With r²SCAN+rVV10, we obtain for BaSn2Sb2 in P-3m1 a density of 5.67 g/cm³ and a cohesive energy of 3.43 eV/atom.

In the lab, GaTeCl (phase not stated) shows a density of 4.17 g/cm³. Calculations on GaTeCl in Pnnm with r²SCAN+rVV10 yield a density of 4.49 g/cm³, an energy above competing phases of -53 meV/atom and a cohesive energy of 3.16 eV/atom.

Calculations on BiICl₂ in Pnma, #62 with r²SCAN+D3 yield a density of 4.84 g/cm³.

With DFT (r2SCAN), we obtain for TiBi₂ in Fddd, #70 a density of 10.61 g/cm³, an energy above competing phases of 2 meV/atom, a cohesive energy of 3.24 eV/atom and a states at Fermi level of 0.40 per eV per atom.

With r²SCAN+rVV10, we obtain for zinc monoarsenide (ZnAs) in F-43m, #216 a density of 5.36 g/cm³, an energy above competing phases of 242 meV/atom, a cohesive energy of 2.33 eV/atom and a states at Fermi level of 0.63 per eV per atom.

Experimentally, TaH (phase not stated) has a density of 15.1 g/cm³ (298 K). With DFT (r2SCAN), we obtain for tantalum monohydride (TaH) in P4/mbm, #127 (non-spin-polarized) a density of 14.78 g/cm³ and a states at Fermi level of 0.23 per eV per atom.

With r²SCAN+U, we obtain for LiNi2MnO4 in Cmmm a density of 5.54 g/cm³ and an energy above competing phases of 29 meV/atom.

With DFT (r2SCAN), we obtain for Li₄Cd₃ZnP₄ in P-4m2, #115 a density of 4.27 g/cm³, an energy above competing phases of 10 meV/atom and a cohesive energy of 2.63 eV/atom.

Calculations on Zn5Al in P63/mmc with DFT (r2SCAN) yield a density of 6.71 g/cm³, an energy above competing phases of 28 meV/atom, a cohesive energy of 1.80 eV/atom and a states at Fermi level of 0.28 per eV per atom.

Measurements on CuSe (P63/mmc) find a cohesive energy of 603 kJ/mol (heats of formation). Measurements on CuSe (klockmannite (α), P63/mmc) find a density of 5.99 g/cm³. Calculations on cupric selenide (CuSe) in P4/nmm, #129 with DFT (r2SCAN) yield a density of 6.04 g/cm³, a cohesive energy of 3.34 eV/atom and a states at Fermi level of 0.71 per eV per atom.

With DFT (r2SCAN), we obtain for GaAl2BC3 in P63cm a density of 3.48 g/cm³ and an energy above competing phases of 116 meV/atom.

With DFT (r2SCAN), we obtain for Mg₅Ag₃Sb in P6₃/mcm, #193 a density of 5.15 g/cm³, an energy above competing phases of 207 meV/atom, a cohesive energy of 2.27 eV/atom and a states at Fermi level of 0.33 per eV per atom.

Calculations on YThSbP in R3m with DFT (r2SCAN) yield a density of 7.17 g/cm³, an energy above competing phases of 67 meV/atom, a cohesive energy of 5.50 eV/atom and a states at Fermi level of 0.45 per eV per atom.

With rev-vdW-DF2, we obtain for SbBO₃ in P2₁, #4 a density of 4.26 g/cm³ and an energy above competing phases of 57 meV/atom.

With DFT (r2SCAN), we obtain for B2 FeRh in Pm-3m a density of 9.84 g/cm³, an energy above competing phases of -33 meV/atom, a cohesive energy of 5.29 eV/atom and a states at Fermi level of 0.86 per eV per atom.

Measurements on TeSeO4 (Cc) find a density of 4.927 g/cm³ (X-ray diffraction). Calculations on TeSeO₄ in Ima2, #46 with r²SCAN+rVV10 yield a density of 4.94 g/cm³, an energy above competing phases of -5 meV/atom and a cohesive energy of 3.72 eV/atom.

With DFT (r2SCAN), we obtain for sodium hafnate (Na₂HfO₃) in C2/m, #12 a density of 6.17 g/cm³ and a cohesive energy of 5.69 eV/atom.

With DFT (r2SCAN), we obtain for Mo₃Se₂S₄ in Amm2, #38 a density of 4.76 g/cm³, an energy above competing phases of 12 meV/atom and a cohesive energy of 4.64 eV/atom.

Calculations on Ra₃SnSeS₃ in R3m, #160 with r²SCAN+rVV10 yield a density of 5.73 g/cm³, an energy above competing phases of 27 meV/atom and a cohesive energy of 4.39 eV/atom.

Calculations on Ti2MoFe in Fm-3m with DFT (r2SCAN) yield a density of 7.02 g/cm³, an energy above competing phases of 103 meV/atom, a cohesive energy of 4.99 eV/atom and a states at Fermi level of 1.05 per eV per atom.

Calculations on KTa(PO₄)₂ in R-3, #148 with DFT (r2SCAN) yield a density of 3.84 g/cm³, an energy above competing phases of 8 meV/atom and a cohesive energy of 5.85 eV/atom.

With DFT (r2SCAN), we obtain for LiAg2Ge in Fm-3m a density of 7.62 g/cm³, an energy above competing phases of 48 meV/atom, a cohesive energy of 2.91 eV/atom and a states at Fermi level of 0.24 per eV per atom.

Calculations on In₃TaSe₂ in P-6m2, #187 with r²SCAN+rVV10 yield a density of 7.86 g/cm³, an energy above competing phases of 20 meV/atom, a cohesive energy of 4.09 eV/atom and a states at Fermi level of 0.28 per eV per atom.

With rev-vdW-DF2, we obtain for WB₂Se₂S₂ in P-6m2, #187 a density of 6.11 g/cm³.

With DFT-PBEsol, we obtain for CaPd₂Ge₂ in I4/mmm, #139 a density of 7.18 g/cm³ and a states at Fermi level of 0.52 per eV per atom.

Calculations on BaYAgSe₃ in Cmcm, #63 with r²SCAN+rVV10 yield a density of 5.92 g/cm³, an energy above competing phases of -22 meV/atom and a cohesive energy of 4.79 eV/atom.

Calculations on lead bismuth niobate (PbBi₂Nb₂O₉) in I4/mmm, #139 with DFT (r2SCAN) yield a density of 8.38 g/cm³, an energy above competing phases of 29 meV/atom and a cohesive energy of 5.40 eV/atom.

With DFT (r2SCAN), we obtain for RaMnGaN₄ in I-4, #82 a density of 5.63 g/cm³, an energy above competing phases of 369 meV/atom and a cohesive energy of 4.04 eV/atom.

Calculations on LiMgSb in Pnma, #62 with r²SCAN+rVV10 yield a density of 3.61 g/cm³, an energy above competing phases of 63 meV/atom and a cohesive energy of 2.70 eV/atom.

Calculations on tristrontium tungstate (Sr₃WO₆) in R-3, #148 with DFT (r2SCAN) yield a density of 6.04 g/cm³, an energy above competing phases of 26 meV/atom and a cohesive energy of 6.01 eV/atom.

Calculations on Rh₃BiH in Pm-3m, #221 with DFT (r2SCAN) yield a density of 13.05 g/cm³, an energy above competing phases of -2 meV/atom, a cohesive energy of 4.27 eV/atom and a states at Fermi level of 0.61 per eV per atom.

With r²SCAN+rVV10, we obtain for KZnPS4 in I-4 a density of 2.66 g/cm³, an energy above competing phases of 36 meV/atom and a cohesive energy of 3.45 eV/atom.